Computed values

[DD-PBE0 on HSE06 geometries] β-gallium(III) oxide, (Li(Ga)–H(i)) defect complex, charge 0, spin 1/2, on the Ga site with 4 O at a mean 1.84 Å, about C1 symmetry, nucleus: Li with 4 O at 1.79 to 2.01 Å, part of the defect, 1.9 Å from the atom with the most spin (remark: the sign means little, as η is near 1): quadrupole coupling eQVzz/h of ⁷Li = 0.21 MHz